First-principles data

suspended 6-cation-layer-thick TiO₂ membrane cut parallel to the (101) plane of anatase (I41/amd), 2×1 cell, bare, doped with 2 Lu for Ti and 1 O vacancy per 39 Å² cell, dopants in the outermost cation layer
functional: r²SCAN+rVV10
remark: not checked against measurements
mean effective coordination number of Lu: 4.65
mean bond length of Lu: 2.156 Å
mean Bader charge of Lu: 2.12 e
shortest distance from Lu to Lu: 3.66 Å
shortest distance from Lu to O vacancy: 0.82 Å
mean change in the bond vectors far from the dopants: 0.02 Å